Computed values

tetragonal RhNi2Al3 [P4/mmm] / r2SCAN / energy of formation: -0.83 eV per atom
tetragonal Cu2InAlSe4 [I-42m] / PBE0 / calculated band gap: 1.86 eV
orthorhombic ordered BaSe0.25Te0.75 [Cmmm], -1.6% biaxial strain parallel to (001) / PBEsol / energy relative to the unstrained cell: 4.183 meV/atom / mean in-plane stress, positive in tension: -1.069 GPa
hexagonal Hf3CN2 [P-62m], fixed Nb3CN2 cell / PBEsol / density of states within about 0.2 eV of the Fermi level: 0.609 states/eV per atom / Drude plasma energy (mean over directions): 5.020 eV / Drude plasma energy (in the basal plane): 4.606 eV / Drude plasma energy (along c): 5.759 eV / resistivity times mean free path, ρλ (mean over directions): 8.654 10⁻¹⁶ Ω m² / resistivity times mean free path, ρλ (in the basal plane): 11.12 10⁻¹⁶ Ω m²
TiIrGe [F-43m] / PBEsol / elastic constant C44: 47.26 GPa / Drude plasma energy (mean over directions): 3.903 eV / resistivity times mean free path, ρλ (mean over directions): 8.448 10⁻¹⁶ Ω m² / Poisson's ratio (Hill average): 0.387 / longitudinal speed of sound in a polycrystal: 4.804 km/s / transverse speed of sound in a polycrystal: 2.063 km/s
orthorhombic Zr2AuAg [Cmmm], fixed Zr2AuZn cell / HSE03 / density of states within about 0.2 eV of the Fermi level: 0.783 states/eV per atom / mean Fermi velocity: 5.935 10⁵ m/s
tetragonal ordered Cd0.25Zn0.75Se [P-4m2], -1.5% biaxial strain parallel to (110) / MS-PBEl / volume: 24.3 Å³ per atom
rhombohedral HgCd3STe3 [R3m] / PET-OMAD-S+D3(BJ) (machine-learned potential) / volume: 30.7 Å³ per atom
cubic Ti6PdPb [Pm-3] / PET-OMAD-S (machine-learned potential) / volume: 16.6 Å³ per atom
tetragonal AuAgIn4 [P4/mmm] / SevenNet-l3i5 (machine-learned potential) / volume: 25.3 Å³ per atom
tetragonal Pt2AuCu [P4/mmm] / EAM (force field) / volume: 14.4 Å³ per atom
tetragonal LaPb2 [I41/amd] / HSE06 / volume: 33.5 Å³ per atom
tetragonal KAgSe [P4/nmm], sheared by +3.6% between the [001] and [110] axes / HSE06 / lowest optical phonon at the zone centre (negative if imaginary): 50.42 cm⁻¹
monoclinic Bi2S2Te [C2/m], +1.5% strain applied along the [100] axis / N12 / calculated band gap: 1.12 eV
BaMgPd2Cd2 [P-3m1] / AM05 / energy of formation: -0.39 eV per atom
Cs3AgO2 [Ibam] / PBEsol / volume: 28.1 Å³ per atom
tetragonal V2MoCu [P4/mmm] / PBEsol / lowest optical phonon at the zone centre (negative if imaginary): 157.4 cm⁻¹
Li3Cl2At [Imm2] / HSE06 / bulk modulus: 20 GPa
monoclinic MgSn5Te6 [C2/m] / r2SCAN / volume: 31.5 Å³ per atom
tetragonal Au4In2Sn3BiSb2 [I-42m] / HSE06 / density of states within about 0.4 eV of the Fermi level: 0.370 states/eV per atom
CoNi3Ag2 [P2/m] / HSE06 (remark: doubtful: the cell isn't fully relaxed) / energy of formation: 0.06 eV per atom
orthorhombic Al2NP [Pmc21], under 12 GPa pressure / DD-RSH-CAM / calculated smallest direct gap: 1.649 eV
InB4P3As2 [R3m], at 1.5 GPa / r2SCAN / calculated band gap: 0.00 eV
SrPbF6 [Fm-3m] / PBEsol (remark: doubtful) / hole mass (harmonic mean over directions): 5.629 m_e
IrSF [P3m1] / rVV10 / hole mass (harmonic mean over directions): 0.924 m_e / shear modulus (Hill average): 35.45 GPa / Young's modulus (Hill average): 89.64 GPa / elastic constant C11: 197.9 GPa / elastic constant C12: 60.43 GPa
tetragonal Au4BC [P4/mmm] / PET-OMat-S (machine-learned potential) / energy of formation: 1.10 eV per atom
cubic CaYAgZn [F-43m] / r2SCAN / density of states within about 0.2 eV of the Fermi level: 0.678 states/eV per atom / Drude plasma energy (mean over directions): 4.886 eV / resistivity times mean free path, ρλ (mean over directions): 12.68 10⁻¹⁶ Ω m²
ScAg2Si2 [I4/mmm] / PET-OMat-S (machine-learned potential) / bulk modulus: 100 GPa
rhombohedral LiIrSe2 [R-3m] / PBEsol / energy of formation: -0.56 eV per atom
tetragonal BaCd2AgZn [I4mm] / SevenNet-l3i5 (machine-learned potential) / energy of formation: -0.26 eV per atom
tetragonal ZrOSe [P4/nmm] / r2SCAN (remark: without LO-TO splitting) / top optical phonon: 533 cm⁻¹
tetragonal Ba4Ga4AlSi3 [I-42m] / vdW-DF2 / density of states within about 0.4 eV of the Fermi level: 0.454 states/eV per atom